Crystal & Symmetry & Method & Remark & Formation energy per atom [eV atom⁻¹] \\
\hline
B4VW & Pmma & SG4 & - & -0.49 \\
Ru2Si4Zr3 & C2/m & PBEsol & - & -0.89 \\
Hg4S4SeZn & P1 & HSE06 & doubtful: two programs disagree under PBEsol & -0.36 \\
Ge4PbSe5 & Immm & OFR2 & doubtful: it includes the strain energy of another functional's geometry & -0.24 \\
Ga2Ir2La & I4/mmm & r2SCAN & - & -0.82 \\
C4Nb5Zr & P3m1 & PBEsol & - & -0.48 \\
Hf5InN4 & C2/m & PBEsol & - & -1.00 \\
Al2As4Ga5Sb3 & R3m & PET-OMAD-S (machine-learned potential) & - & -0.22 \\